Computed values

crystal, system, functional, remark, "energy of the initial state relative to the neutral dangling bond alone, H2 in the gas and a hole at the valence edge of 4H-SiC [eV]"
dangling bond of C3≡Si• type near the SiO2 interface with both polar faces of 4H-SiC (model 3), "0.6 Å into the 4H-SiC from interface 1, the Si face, (0001), of 4H-SiC against SiO2, total charge +1, reaction: Si-H + H on an anion → bare Si + H2", r2SCAN, one path at one site in one model; the reactants have a lower arrangement; the same calculation in HSE06 missed its lab check, -1.47
"threefold-coordinated Si atom with one dangling bond and three C neighbours, near the interface between Al2O3 and 4H-SiC(0001)", "0.9 Å into the 4H-SiC from interface 1, the Si face, (0001), of 4H-SiC against Al2O3, total charge +1, reaction: Si-H + H on an anion → bare Si + H2", HSE06, one path at one site in one model; the H2 is bound to the site; this method missed its lab check, -2.75